[r2SCAN on r2SCAN+rVV10 geometries] clean monoclinic ZrO2(-111) slab, surface Zr atom (bonded to 6 O, and to I of the adsorbate; 1.4 Å below the adsorbate-free surface's top heavy atom; one of 4 alike) beside intact adsorbed HfI4, θ = 0.75 nm⁻²: net Bader charge of the zirconium atom in the ground state = 2.59 e, final-state partial charge on Zr from Bader analysis, including the charge of the core hole = 2.59 e, highest minus lowest initial-state Zr 3d5/2 core-level shift (CLS) among like atoms = 0.28 eV